| crystal | symmetry | system | theory | remark | hole effective mass (harmonic mean over directions) [m_0] |
|---|---|---|---|---|---|
| LaYAl₂O₆ | Imm2, no. 44 | at 12 GPa | rev-vdW-DF2 | doubtful | 1.028 |